Computed values

We ran HISS+SOC on Ta2Re4W (space group C2/m) and found that its mean density of states in a window of roughly ±0.4 eV centred on EF is 0.448 states/eV per atom.

We ran DFT (LDA) on the (110) surface of monoclinic Pd8SbSe2 (space group C2/m) (7.7 Å slab) and found that its vacuum work function is 4.95 eV.

We ran rMS-RPBEl on monoclinic TiZrMgO5 (space group C2/m) and found that its calculated energy band gap is 3.31 eV.

When YbPdCu4 (space group F-43m) is calculated with DFT-PBEsol, the mean density of states in a window of roughly ±0.4 eV centred on EF is 2.285 states/eV per atom.

We ran DD-r2SCANH on a Pd_{i}^0 center in orthorhombic PdRb2F3Cl (space group Amm2) (supercell size: 28 atoms) and found that its calculated energy of the lowest unoccupied state relative to the highest occupied state is 3.979 eV.

We ran r2SCAN+D3(BJ) on monoclinic W2S2SeTe (space group Cm) and found that its CBM effective mass is 0.50 m₀.

We ran DFT-HSE06 on rhombohedral Al2Co3Mo3 (space group R32) and found that its mean density of states in a window of roughly ±0.4 eV centred on EF is 0.606 states/eV per atom.

We ran DFT-PBEsol on monoclinic NiRh4 (space group C2/m) and found that its longitudinal sound velocity vl (polycrystalline) is 6.365 km/s, its polycrystalline transverse sound velocity is 3.606 km/s and its θD from the mean sound velocity is 507.9 K.

When a Rh_{Ni} center in cubic CuNiCoTi (space group F-43m) (1-in-8 replacement) is calculated with r2SCAN+rVV10, the mean density of states in a window of roughly ±0.4 eV centred on EF is 0.471 states/eV per atom.

We ran HISS on the (110) surface of tetragonal ScRbO2 (space group I-42d) (4.2 Å slab) and found that its CBM depth below vacuum is 1.29 eV.

When tetragonal Mn3Ta2Ti (space group P4/mmm) is calculated with DFT-PBEsol, the lattice parameter a is 3.002 Å, the cell length c is 8.980 Å, the density is 11.79 g/cm³, the nearest-neighbor distance averaged over all atoms is 2.592 Å and the mean interatomic distance between tantalum and its 8 nearest neighbouring atoms is 2.603 Å.

When a P_{C} center (site 3 of 3) in monoclinic Zr2Hf3C3N2 (space group Cm) (1-in-9 replacement) is calculated with DFT-HSE06, the substitution energy is 1.05 eV.

When the (110) surface of tetragonal Cu2V (space group I4/mmm) (8.8 Å slab) is calculated with HISS, the calculated energy band gap is 0.00 eV.

When the (101) surface of tetragonal Cu5Rh (space group P4/mmm) (10.0 Å slab) is calculated with BLYP, the vacuum work function is 4.23 eV.

When a Te_{Pt}^0 center (next to 2 Ag and 4 Te) in trigonal AgPt2Te3 (space group P-3m1) (supercell size: 36 atoms) is calculated with DFT-PBEsol, the mean density of states in a window of roughly ±0.4 eV centred on EF is 0.309 states/eV per atom.

When Cd4Hg3S6Se (space group Cm) is calculated with PET-OMat-S (machine-learned potential), the GH is 16.60 GPa, the Hill-averaged Young's modulus is 44.84 GPa and the Poisson's ratio (Voigt–Reuss–Hill average) is 0.350.

We ran DFT (LDA) on the (001) surface of tetragonal Ge (space group P4_2/mnm) (film thickness: 10.0 Å, termination: H) and found that its calculated Eg (direct) is 1.571 eV.

We ran SevenNet-0 (machine-learned potential) on tetragonal Zn4Rh5Si (space group P4/mmm) and found that its bulk elastic modulus is 194 GPa.

When monoclinic Cd3ZnCa4Ba4 (space group Cm) is calculated with DFT-PBEsol, the mixing enthalpy with respect to Cmcm BaCaZn and Cmcm BaCaCd is 3.770 meV/atom.

We ran WC on BaHfV2O8 (space group P-3m1) (remark: doubtful: it includes the strain energy of another functional's geometry) and found that its E_f is -2.91 eV/atom.

We ran DFT-r2SCAN on monoclinic Al8IrCu7O16 (space group P2/m) (two widely spaced dopants) and found that its closest separation of the Ir atom pair is 5.674 Å.

We ran DFT-r2SCAN on an As_{Al}^0 center (site 1 of 2) in triclinic Al2Ga2In3As7 (space group P1) (28 atoms per supercell, pure elements as reference) and found that its formation enthalpy is 2.63 eV.

When Ge substituting for Al in SrAl2As2 (space group R-3m) (1 in 14) is calculated with DFT-HSE06, the calculated maximum gap around the Fermi energy is 0.248 eV, the calculated energy of the lowest unoccupied state relative to the highest occupied state is 0.136 eV, the cell spin magnetic moment is 0.991 μ_B and the highest spin moment of any atom is 0.123 μ_B.

We ran DFT-HSE06 on the (110) surface of cubic CuFeHf2 (space group Fm-3m) (6.7 Å slab) and found that its net magnetization is 0.08 μB/atom.